DFT results

Compound	Space group	Case	Theory	Result
trigonal Ga2PSb	P3m1	-	DFT (PBEsol)	cell length a 4.072 angstrom; unit-cell parameter c 26.91 angstrom; theoretical density 5.021 g cm⁻³; mean NN distance 2.444 angstrom
monoclinic BaAl2ZrO6	P21/c	external pressure of 2.5 GPa	DFT (r2SCAN)	cell length a 5.475 angstrom; cell length b 5.169 angstrom; unit-cell parameter c 10.50 angstrom; theoretical density 4.688 g cm⁻³; mean NN distance 1.861 angstrom; shortest Zr–neighbor distance in the first coordination shell 2.001 angstrom